{"compound": "β-Si3N4", "system": "silicon-site gold, charge -3, Au relaxed off the site", "method": "r2SCAN meta-GGA", "distance from Au to N (the nearest N among the neighbors of Au and of its starting site) [Å]": 2.01, "stretching force constant between Au and N (the nearest N among the neighbors of Au and of its starting site) [eV/Å²]": 15.5, "distance from Au to N (the 2nd nearest N among the neighbors of Au and of its starting site) [Å]": 2.06, "stretching force constant between Au and N (the 2nd nearest N among the neighbors of Au and of its starting site) [eV/Å²]": 14.1, "distance from Au to N (the 3rd nearest N among the neighbors of Au and of its starting site) [Å]": 2.27, "stretching force constant between Au and N (the 3rd nearest N among the neighbors of Au and of its starting site) [eV/Å²]": 5.0}